{"compound": "Rh2HfLa", "space_group": "P4/mmm", "system": "(110) surface, slab thickness = 9.2 Å", "method": "HSEsol", "electron work function [eV]": 3.28}
{"compound": "In2Sc6O", "space_group": "Fm-3m", "system": "(111) surface, slab thickness = 10.3 Å", "method": "r2SCAN", "electron work function [eV]": 3.90}